Within HSE06@PBE, calcite-type strontium carbonate (-3% uniaxial strain along [1-100]) is found to have a computed bandgap energy of 6.54 eV. MgCd2S3 (Cmc2_1, #36) was studied in HSEsol, where its computed bandgap energy equals 2.74 eV. rock-salt GaN (Fm-3m) (-3% biaxial strain in the (001) plane) was studied in PBE, where its computed bandgap energy equals 0.30 eV. As measured, unstrained GaN (hexagonal) has a band gap of 3.4 eV (298 K, direct, approximate). Within r2SCAN0, ordered ZnS0.8Se0.2 (R3m, #160) is found to have a computed bandgap energy of 3.85 eV. Al3B5N8 (Pmm2, #25) was studied in HSE06@PBE, where its computed bandgap energy equals 4.83 eV. Pd3Ni5Si8 (Cm, #8) (+3% uniaxial strain along [001], other dimensions held) was studied in PBE, where its computed bandgap energy equals 0.00 eV. arsenic pentafluoride (AsF5) (I4/m, #87) was studied in LDA (VWN), where its computed bandgap energy equals 3.32 eV. Sb (Pm-3m) (started as Pm-3m) was studied in rev-vdW-DF2, where its computed bandgap energy equals 0.00 eV. Measurements on Sb (amorphous) find a band gap of 0.1 eV. SrInAlO4 (R3m, #160) was studied in mBJ, where its computed bandgap energy equals 3.78 eV. A nanosheet of VZrS4 was studied in revPBE, where its computed bandgap energy equals 0.00 eV. Within GW (G0W0 from PBE), HfZr3O8 (P-4m2) is found to have a computed bandgap energy of 5.69 eV. ordered In0.5Al0.5P0.5As0.5 (Pmm2, #25) (+2.4% biaxial strain in the (001) plane) was studied in r2SCAN, where its computed bandgap energy equals 1.30 eV. Within rSCAN, rubidium cadmium bromide (RbCdBr3) (Pm-3m, #221) is found to have a computed bandgap energy of 1.42 eV. Within RPBE, ordered BaHf0.5Zr0.5Se3 (P-3m1, #164) is found to have a computed bandgap energy of 0.00 eV. Within LAK, GeSiCSn (Pmm2, #25) (at 4.5 GPa) is found to have a computed bandgap energy of 0.00 eV. Hf2N2O (Cm, #8) was studied in PBE0@PBE, where its computed bandgap energy equals 3.78 eV.